{"compound": "the gas-phase ion-pair formation e⁻ + CrO → Cr⁺ + O⁻ + e⁻", "method": "B2GP-PLYP-D3(BJ)//ωB97X-D3(BJ)", "remark": "not checked against measurements; spin-contaminated", "thermochemical onset at 0 K [eV]": 9.35}
{"compound": "gas-phase reaction e + InF(OH)2 → In(OH)2 + F⁺ + 2e", "method": "CCSD(T)//ωB97X-D3(BJ)", "remark": "not checked against measurements", "thermochemical onset at 0 K [eV]": 21.98}
{"compound": "e + AgS → Ag+ + S- + e (ion-pair production, gas phase)", "method": "r²SCAN-D4//ωB97X-D3(BJ)", "remark": "not checked against measurements", "thermochemical onset at 0 K [eV]": 8.10}
{"compound": "the gas-phase dissociative ionization e⁻ + InMe3(OH2) → InMe2(OH2) + CH3⁺ + 2 e⁻", "method": "PBE0-D3(BJ)//ωB97X-D3(BJ)", "remark": "not checked against measurements", "thermochemical onset at 0 K [eV]": 12.68}